Simulation summary

Compound & Space group & System & Theory & Remark & Result \\
\hline
Cr$_8$Ni intermetallic & C2/m & - & PET-OMat-S (machine-learned potential) & - & V/N 11.5 Å³ per atom \\
TaNbCrFe intermetallic & P4mm & - & PET-OMat-S (machine-learned potential) & without LO-TO splitting & maximum zone-center phonon frequency (no LO-TO splitting) 280 1/cm \\
CoNiCuAl$_3$ intermetallic & P4mm & - & PBEsol+SOC & - & magnetization M 0.06 μ_B/atom \\
cadmium mercury zinc sulfide CdHg$_4$Zn$_3$S$_8$ & P3m1 & neutral Hg-site vacancy (site 3 of 4), 48-site supercell & TPSSh & doubtful: the moment doesn't fit the electron count, so bands are partly filled on this k-mesh & theoretical maximum gap around the Fermi energy 0.354 eV; theoretical E$_{LUMO}$ − E$_{HOMO}$ 0.000 eV; total magnetization of the cell 0.984 Bohr magnetons; maximum atom-resolved spin moment 0.175 Bohr magnetons \\
ZrGeO4 & I41/a & (101) surface, 4.4 Å film & r2SCAN & - & theoretical bandgap 3.79 eV \\
calcium zinc germanide CaZn$_3$Ge$_2$ & C2/m & (100)-oriented surface, film thickness 14.4 Å & HSE06 & - & electronic density of states near the Fermi level (within about 0.2 eV) 0.272 states/eV per atom \\
BaNi$_3$ intermetallic & P6$_3$/mmc & Sr dopant on a Ba site, 1/8 substitution & HSE06 & - & substitutional energy 0.00 eV \\
lithium scandium nickel silicide LiScNiSi & F-43m & Pb dopant on a Si site, 1/8 substitution & r2SCAN & - & theoretical maximum gap around the Fermi energy 0.717 eV; theoretical E$_{LUMO}$ − E$_{HOMO}$ 0.717 eV \\
Cs2SeTeS & Cc & - & r2SCAN & - & V/N 41.4 Å³ per atom \\
tin chloride Sn$_3$Cl$_8$ & P2$_1$/c & - & DD-RSH-CAM+SOC & - & theoretical bandgap 3.60 eV \\
ScZr$_9$In$_2$ intermetallic & P4/mmm & - & rSCAN & - & electronic density of states near the Fermi level (within about 0.4 eV) 1.059 states/eV per atom \\
BaSrMgIn intermetallic & F-43m & (110)-oriented surface, film thickness 11.7 Å & r²SCAN+D3(BJ) & - & work function φ 2.28 eV \\